DFT results

[HSE06+D3] stannite CuZn₂GaSe₄ [I-42m]: magnetic moment = 0.00 μB/atom
[r2SCAN+rVV10] Pt₂Bi₃Se [P-3m1]: magnetic moment = 0.00 μB/atom
[HSE06] half-Heusler TiPdSn: magnetic moment = 0.00 μB/atom
[r2SCAN+rVV10] Mn5Si3-type Zr₅Si₃: magnetic moment = 0.00 μB/atom
[r2SCANh] Lu₆In₅SbO₁₈ [P1]: magnetic moment = 0.00 μB/atom
[r2SCAN] Ba₂Sn₃O₈ [C2/m]: magnetic moment = 0.00 μB/atom
[r2SCAN] Tb₄ZnSe₃ [I4/mmm] (remark: 4f moments left out): magnetic moment = 0.00 μB/atom
[r2SCAN] La₇CrNb₂₄O₇₂ [P1] (remark: the magnetic order is undecided): magnetic moment = 0.03 μB/atom
[r2SCAN] ScHf2Sb [I-4]: magnetic moment = 0.00 μB/atom
[r2SCAN] Ca₂Pd₄As₃ [P-62m]: magnetic moment = 0.00 μB/atom
[r2SCAN+rVV10] Sc₂Ti₃O₉ [C2/m]: magnetic moment = 0.00 μB/atom
[r2SCAN] Y4CoSe3 [Pm-3m]: magnetic moment = 0.00 μB/atom
[r2SCAN] Th₂Zr₃Ge₄ [P2₁/c]: magnetic moment = 0.00 μB/atom
[r2SCAN] Er₂FeIr₃ [P6₃/mmc] (remark: 4f moments left out): magnetic moment = 0.00 μB/atom
[r2SCAN] ZrTi5N6 [C2/m]: magnetic moment = 0.00 μB/atom
[r2SCANh] ordered ZnSnSb₀.₅P₁.₅ [C2]: magnetic moment = 0.00 μB/atom
[r2SCAN] Sr₂Sc₂O₅ [C2/m]: magnetic moment = 0.00 μB/atom
[r2SCAN] LaPd12 [I4/mmm]: magnetic moment = 0.00 μB/atom
[r2SCAN] triiron nitride [C222₁]: magnetic moment = 0.00 μB/atom [experiment: Fe3N (ε, P6322): saturation moment per atom 1.5 μB]
[r2SCAN+rVV10] K₃TaSe₄ [I-43m]: magnetic moment = 0.00 μB/atom
[r2SCAN+rVV10] Au₃SbSe₂S₂ [C2]: magnetic moment = 0.00 μB/atom
[r2SCAN] NpRh₃Zn₂ [P-3m1]: magnetic moment = 0.53 μB/atom
[r2SCAN] Nd₅Ir₃ [I4/mcm] (remark: 4f moments left out): magnetic moment = 0.00 μB/atom
[r2SCAN+U] Y₇ScCr₈Te₈O₄₈ [P-1]: magnetic moment = 0.00 μB/atom
[r2SCAN] Nb₄NiBi₂ [I4/mcm]: magnetic moment = 0.00 μB/atom
[r2SCAN] ScRu2Sb [Fm-3m]: magnetic moment = 0.00 μB/atom
[r2SCAN] Sc₂Ni [Fd-3m]: magnetic moment = 0.00 μB/atom
[r2SCAN] LiNi₂Ru₂CuSi₂ [P-4m2]: magnetic moment = 0.00 μB/atom
[r2SCAN+rVV10] Ag24TcP7Te32 [P1] (remark: the magnetic order is undecided): magnetic moment = 0.03 μB/atom
[r2SCAN] miassite (Rh₁₇S₁₅): magnetic moment = 0.00 μB/atom
[r2SCAN] Ti₇Nb₈SnC₁₆ [P-1]: magnetic moment = 0.00 μB/atom
[HSE06] Li₄Mn(BO₃)₂ [Pnnm]: magnetic moment = 0.00 μB/atom